Compound & Case & Theory & Remark & Solution energy (taking up rutile SnO2 and giving off monoclinic ZrO2) [eV per Sn] & Doping-induced shift of the dopant-side vacuum level relative to the far-side vacuum level [eV] \\
\hline
slab model of the monoclinic ZrO$_{2}$ (001) surface (P21/c, free-standing, 6 cation layers) & 2x1 cell, bare film, Sn-doped at 1 Zr sites, cell area 54 Å², dopants in the 2nd cation layer & r2SCAN on r2SCAN+rVV10 geometries & not checked against measurements & 0.314 & 0.13 \\